First-principles data

With rev-vdW-DF2, we obtain for CaSrP2Te3Se3 (P1) a volume of 30.7 Å³/atom. Calculations on InGaS3 (Cmc21) (-2.4% biaxial strain in the (010) plane) with rev-vdW-DF2 yield a volume of 21.9 Å³/atom. Calculations on CuPd$_5$ (P4/mmm, No. 123) with PET-OMAD-S (machine-learned potential) yield a volume of 14.0 Å³/atom. With DFT-PBEsol, we obtain for Y2Pt3PdAl2 (P3m1) (-1.5% uniaxial strain along [0001]) a volume of 18.1 Å³/atom. Calculations on Al5PSb4 (I-4) (at 1.5 GPa) with DFT-HSE06 yield a volume of 26.7 Å³/atom. Calculations on Al$_2$CuAgS$_4$ (I-42m, No. 121) (at 5 GPa) with DFT-HSE06 yield a volume of 18.8 Å³/atom. With SevenNet-0 (machine-learned potential), we obtain for Cs2UO4 (I4/mmm) a volume of 21.4 Å³/atom. With DFT-r2SCAN, we obtain for AlFeO$_4$ (I4$_1$md, No. 109) a volume of 8.9 Å³/atom. With rVV10, we obtain for C6H4Se4 (P21/c) a volume of 15.4 Å³/atom. Calculations on Pt$_4$NbS$_6$Se$_4$ (P3m1, No. 156) (+2.4% uniaxial strain along [11-20]) with r²SCAN+rVV10 yield a volume of 20.2 Å³/atom. With DFT-r2SCAN, we obtain for LiPbBr3 (Pm-3m) a volume of 40.9 Å³/atom. With MACE-MPA-0 (machine-learned potential), we obtain for BiAg$_8$Ca$_2$Sb (P-4m2, No. 115) a volume of 22.0 Å³/atom.